We ran PBEsol on Y2Rh3Ge (space group #166) and found that its product of resistivity and electron mean free path along the c direction is 7.810 10⁻¹⁶ Ω m².
We ran r²SCAN on CsLiCdS2 (space group #156) and found that its average volume per atom is 26.3 A^3/atom.
We ran HSEsol on In4AlPAs4 (space group Imm2) (+3% uniaxial strain along [100]) and found that its theoretical Eg (direct) is 0.882 eV, its strain energy is 6.472 meV per atom and its σ_uniaxial (tensile > 0) is 2.633 GPa.
We ran LDA on NaInI4 (space group #82) (remark: doubtful: it relaxed to a cell whose proportions differ from the given one's by over 8%) and found that its E_f is -1.05 eV per atom.
We ran PBEsol on CuTl2PS2 (space group #119) and found that its second-order elastic constant C44 is 30.15 GPa, its Poisson's ratio from the Hill-averaged bulk and shear moduli is 0.339, its polycrystalline longitudinal sound velocity is 3.699 km s⁻¹, its vt (polycrystal) is 1.826 km s⁻¹ and its elastic Debye temperature θD is 213.0 K.
We ran GLLB-SC on HfTiN2O (space group I4mm) (+0.8% biaxial strain in the (110) plane) and found that its theoretical Eg (direct) is 2.640 eV.
We ran PBEsol on Cd2InN (space group #166) and found that its K0 is 66 GPa.
We ran PBEsol on Al2BAs3 (space group #119) (remark: without LO-TO splitting) and found that its highest phonon wavenumber at q = 0 (without LO–TO splitting) is 580 cm-1.
We ran r²SCAN on CaPdO3 (space group #63) and found that its me* is 1.05 m_e.
We ran LDA on TaVMn4Ga2 (space group I4/mmm) (remark: doubtful: the result may owe much to the strain of another method's geometry) and found that its electronic DOS in a window of about ±0.4 eV centered on the Fermi energy is 0.820 states/eV per atom, its spin polarization near EF is -52.38 % and its max. atomic spin moment ms is 1.469 Bohr magnetons.
When ScInGaN3 (space group #156) (+1.5% uniaxial strain along [0001], other dimensions held) is calculated with MACE-MPA-0 (machine-learned potential), the strain energy is 2.797 meV per atom and the σ_uniaxial (tensile > 0) is 5.235 GPa.
We ran rev-vdW-DF2 on Sr2CuGe (space group Amm2) and found that its E_f is -0.35 eV per atom.